Calculated properties

HSE06 on r2SCAN+rVV10 geometries predicts that Y/W co-doped orthorhombic Pbcn HfO2 with 6.25% Y and 3.12% W on the cation sites (0 GPa, Hf29Y2WO64 quasirandom supercell, single configuration) (remark: not checked against measurements) has an energy relative to the polar orthorhombic Pca2_1 phase of -6.6 meV per formula unit.
DFT (PBEsol) predicts that the P42/nmc polymorph of ZrO2 with an overall cation-site Al occupancy of 12.5%, a compensating O-site vacancy fraction of 3.12% and the dopants ordered to fill contiguous cation planes one at a time, perpendicular to the polar polymorph's c axis (relaxed lattice, Zr28Al4O62 simulation cell) (remark: the same calculation in r2SCAN+rVV10 missed its lab check; the polar phase is strongly distorted) has an energy relative to the polar orthorhombic Pca2_1 phase of -15.0 meV per formula unit.
r2SCAN meta-GGA gives Ba/Mo co-doped orthorhombic Pbcn HfO2 with 3.12% Ba and 3.12% Mo on the cation sites (0 GPa, Hf30BaMoO64 quasirandom supercell, single configuration) (remark: not checked against measurements) an energy relative to the polar orthorhombic Pca2_1 phase of -8.7 meV per formula unit.
HSE06 on r2SCAN+rVV10 geometries gives Y-W co-doped m-HfO2 (P21/c), 12.5 cat% Y and 6.25 cat% W (0 GPa, Hf26Y4W2O64 quasirandom supercell, single configuration) (remark: not checked against measurements) an energy relative to the polar orthorhombic Pca2_1 phase of -57.4 meV per formula unit.
DFT (PBEsol) predicts that Ba-Ta co-doped m-ZrO2 (P21/c), 6.25 cat% Ba and 12.5 cat% Ta (0 GPa, Zr26Ta4Ba2O64 quasirandom supercell, single configuration) (remark: not checked against measurements) has an energy relative to the polar orthorhombic Pca2_1 phase of -55.0 meV per formula unit.
DFT (PBEsol) gives t-phase Hf0.75Zr0.25O2 (P42/nmc) with 6.25% Sr (cation-site basis) and 3.12% compensating O vacancies (O-site basis) (0 GPa, Hf23Zr7Sr2O62 quasirandom supercell, single configuration) (remark: the same calculation in r2SCAN+rVV10 missed its lab check; the tetragonal cell is distorted, and is tetragonal only on average) an energy relative to the polar orthorhombic Pca2_1 phase of -17.7 meV per formula unit.
HSE06 on r2SCAN+rVV10 geometries gives t-phase Hf0.5Zr0.5O2 (P42/nmc) with 6.25% Tb (cation-site basis) and 1.56% compensating O vacancies (O-site basis) (0 GPa, Hf15Zr15Tb2O63 quasirandom supercell, single configuration) (remark: the same calculation in r2SCAN+rVV10 missed its lab check) an energy relative to the polar orthorhombic Pca2_1 phase of 21.9 meV per formula unit.
DFT-LDA predicts that monoclinic (P21/c) Hf0.5Zr0.5O2 with Ba on 6.25% of the cation sites and Nb on 12.5% of the cation sites (stress-free, one quasi-random Hf13Zr13Nb4Ba2O64 cell) (remark: not checked against measurements; the monoclinic phase is strongly distorted) has an energy relative to the polar orthorhombic Pca2_1 phase of -47.5 meV per formula unit.
DFT (PBEsol) gives monoclinic Hf0.5Zr0.5O2 of space group P21/c doped with Al (3.12% of cation sites) and Sc (3.12% of cation sites), compensated by vacancies on 1.56% of O sites (0 GPa, Hf15Zr15AlScO63 quasirandom supercell, single configuration) (remark: not checked against measurements) an energy relative to the polar orthorhombic Pca2_1 phase of -55.5 meV per formula unit.
DFT-LDA predicts that Y-V co-doped m-ZrO2 (P21/c), 3.12 cat% Y and 3.12 cat% V (0 GPa, Zr30YVO64 quasirandom supercell, single configuration) (remark: not checked against measurements) has an energy relative to the polar orthorhombic Pca2_1 phase of -34.1 meV per formula unit.
r2SCAN meta-GGA predicts that scandium and molybdenum co-doped tetragonal-phase ZrO2 (P42/nmc), at 6.25% and 3.12% of cation sites, respectively (0 GPa, Zr29Sc2MoO64 quasirandom supercell, single configuration) (remark: the same calculation in r2SCAN+rVV10 missed its lab check) has an energy relative to the polar orthorhombic Pca2_1 phase of 17.4 meV per formula unit.
DFT-LDA gives tetragonal (P42/nmc) HfO2 with S on 3.12% of the anion sites (relaxed lattice, Hf32O62S2 simulation cell) (remark: the same calculation in r2SCAN+rVV10 missed its lab check; the tetragonal cell is distorted, and is tetragonal only on average) an energy relative to the polar orthorhombic Pca2_1 phase of 54.1 meV per formula unit.
HSE06 on r2SCAN+rVV10 geometries predicts that Sc-Mo co-doped m-Hf0.5Zr0.5O2 (P21/c), 12.5 cat% Sc and 6.25 cat% Mo (0 GPa, Hf13Zr13Sc4Mo2O64 quasirandom supercell, single configuration) (remark: not checked against measurements) has an energy relative to the polar orthorhombic Pca2_1 phase of -60.8 meV per formula unit.
DFT (PBEsol) predicts that monoclinic (P21/c) Hf0.5Zr0.5O2 with Ba on 6.25% of the cation sites and W on 6.25% of the cation sites (stress-free, one quasi-random Hf14Zr14Ba2W2O64 cell) (remark: not checked against measurements) has an energy relative to the polar orthorhombic Pca2_1 phase of -31.1 meV per formula unit.
r2SCAN+rVV10 predicts that tetragonal (P42/nmc) Hf0.75Zr0.25O2 with Sc on 12.5% of the cation sites and compensating vacancies on 3.12% of the O sites (stress-free, one quasi-random Hf21Zr7Sc4O62 cell) (remark: this method missed its lab check) has an energy relative to the polar orthorhombic Pca2_1 phase of 11.2 meV per formula unit.
HSE06 on r2SCAN+rVV10 geometries gives Ga-doped antipolar orthorhombic Pbca Hf0.25Zr0.75O2 with 12.5% Ga on the cation sites and 3.12% charge-compensating O vacancies on the O sites (0 GPa, Zr21Hf7Ga4O62 quasirandom supercell, single configuration) (remark: not checked against measurements; the polar phase is strongly distorted) an energy relative to the polar orthorhombic Pca2_1 phase of 31.5 meV per formula unit.